{"compound": "AgAuSnO2", "space_group": "C2/c", "method": "r²SCAN", "atomic volume [Å^3/atom]": 16.9}
{"compound": "B2 Ca1 S6 Y1", "space_group": "R-3", "system": "at p = 1 GPa", "method": "r²SCAN", "atomic volume [Å^3/atom]": 22.4}
{"compound": "La3 Lu1 O9 Sc2", "space_group": "P3m1", "system": "biaxially strained by -3% in the (0001) plane", "method": "r²SCAN", "atomic volume [Å^3/atom]": 13.7}
{"compound": "Al4 C4 Fe1 Mn1 Mo6", "space_group": "Cm", "system": "uniaxially strained by +1.6% along [010]", "method": "GGA-PBEsol", "atomic volume [Å^3/atom]": 12.5}